r2SCAN+rVV10//rev-vdW-DF2 predicts that NiCl2 adsorbed on the Al-terminated NiAl(100) surface (remark: the same calculation in rev-vdW-DF2 missed its lab check on binding energies) has a harmonic free energy of adsorption at 10 Pa (200 °C) of -4.05 eV, a harmonic free energy of adsorption at 10 Pa (300 °C) of -3.79 eV and a harmonic free energy of adsorption at 10 Pa (400 °C) of -3.52 eV.

optB88-vdW//rev-vdW-DF2 predicts that CH3I on Al-terminated D0₂₃-ZrAl3(110) (remark: the same calculation in rev-vdW-DF2 missed its lab check on binding energies) has a harmonic free energy of adsorption at 10 Pa (200 °C) of 0.55 eV, a harmonic free energy of adsorption at 10 Pa (300 °C) of 0.76 eV and a harmonic free energy of adsorption at 10 Pa (400 °C) of 0.97 eV.

RPBE//rev-vdW-DF2 gives Al/Ru-terminated RuAl(110) with adsorbed AlHCl2 (remark: the same calculation in rev-vdW-DF2 missed its lab check on binding energies; some starts fell apart, so it may be short-lived) a harmonic free energy of adsorption at 10 Pa (200 °C) of -0.87 eV, a harmonic free energy of adsorption at 10 Pa (300 °C) of -0.61 eV and a harmonic free energy of adsorption at 10 Pa (400 °C) of -0.36 eV.

r2SCAN+rVV10//rev-vdW-DF2 predicts that Ir(cod)Cp adsorbed on Ir(211) (cod: 1,5-cyclooctadiene) (remark: the same calculation in rev-vdW-DF2 missed its lab check on binding energies; an adsorbate's ring lies on the surface, and has nearly left its metal) has a harmonic free energy of adsorption at 10 Pa (200 °C) of -3.10 eV, a harmonic free energy of adsorption at 10 Pa (300 °C) of -2.79 eV and a harmonic free energy of adsorption at 10 Pa (400 °C) of -2.48 eV.

r2SCAN+rVV10//rev-vdW-DF2 gives Al(C2H5)2I adsorbed on the Al-terminated θ-CuAl2(001) surface (remark: the same calculation in rev-vdW-DF2 missed its lab check on binding energies) a harmonic free energy of adsorption at 10 Pa (300 °C) of -0.04 eV and a harmonic free energy of adsorption at 10 Pa (400 °C) of 0.22 eV.

rev-vdW-DF2 gives adsorbed CF4 on Pt(111) (remark: this method missed its lab check on binding energies) a harmonic free energy of adsorption at 10 Pa (200 °C) of 0.88 eV, a harmonic free energy of adsorption at 10 Pa (300 °C) of 1.08 eV and a harmonic free energy of adsorption at 10 Pa (400 °C) of 1.28 eV.

RPBE//rev-vdW-DF2 gives CH3CH(CH3)NCHCH3 adsorbed on Al-terminated Ni2Al3(10-11) (remark: the same calculation in rev-vdW-DF2 missed its lab check on binding energies) a harmonic free energy of adsorption at 10 Pa (200 °C) of 0.39 eV, a harmonic free energy of adsorption at 10 Pa (300 °C) of 0.69 eV and a harmonic free energy of adsorption at 10 Pa (400 °C) of 0.98 eV.

optB88-vdW//rev-vdW-DF2 predicts that Ti(CH3CH(CH3)O)4 adsorbed on Si-terminated C54-TiSi2(111) (remark: the same calculation in rev-vdW-DF2 missed its lab check on binding energies) has a harmonic free energy of adsorption at 10 Pa (200 °C) of -0.47 eV, a harmonic free energy of adsorption at 10 Pa (300 °C) of -0.12 eV and a harmonic free energy of adsorption at 10 Pa (400 °C) of 0.22 eV.

r2SCAN+rVV10//rev-vdW-DF2 predicts that SiI3OCH(CH2N(CH3)2)(CH3)* on NiSi(010), Ni/Si termination, axis setting b < a < c (remark: the same calculation in rev-vdW-DF2 missed its lab check on binding energies; the surface itself rearranges) has a harmonic free energy of adsorption at 10 Pa (200 °C) of -0.43 eV, a harmonic free energy of adsorption at 10 Pa (300 °C) of -0.11 eV and a harmonic free energy of adsorption at 10 Pa (400 °C) of 0.21 eV.

r2SCAN+rVV10//rev-vdW-DF2 predicts that TiCpCl3 adsorbed on Si/Ti-terminated Ti5Si3(0001) (remark: the same calculation in rev-vdW-DF2 missed its lab check on binding energies; run without spin, with rev-vdW-DF2's change with spin added; the program warned about an electronic state) has a harmonic free energy of adsorption at 10 Pa (200 °C) of -1.24 eV, a harmonic free energy of adsorption at 10 Pa (300 °C) of -0.96 eV and a harmonic free energy of adsorption at 10 Pa (400 °C) of -0.67 eV.

RPBE//rev-vdW-DF2 predicts that RhCp(CO)2 adsorbed on Rh(100) (remark: the same calculation in rev-vdW-DF2 missed its lab check on binding energies; an adsorbate's ring lies on the surface, and has nearly left its metal) has a harmonic free energy of adsorption at 10 Pa (200 °C) of -0.29 eV, a harmonic free energy of adsorption at 10 Pa (300 °C) of 0.01 eV and a harmonic free energy of adsorption at 10 Pa (400 °C) of 0.31 eV.

rev-vdW-DF2 predicts that the Al(N,N'-dimethylacetamidinate)I2 fragment on Al/Ir-terminated IrAl(110) (Me-amd: N,N'-dimethylacetamidinate) (remark: this method missed its lab check on binding energies; an adsorbate has partly split; some starts fell apart, so it may be short-lived) has a harmonic free energy of adsorption at 10 Pa (400 °C) of -0.20 eV.

rev-vdW-DF2 predicts that AlH2(CH3) adsorbed on Al/Cu-terminated η2-CuAl(001) (axes b < c < a) (remark: this method missed its lab check on binding energies) has a harmonic free energy of adsorption at 10 Pa (200 °C) of -0.88 eV, a harmonic free energy of adsorption at 10 Pa (300 °C) of -0.62 eV and a harmonic free energy of adsorption at 10 Pa (400 °C) of -0.36 eV.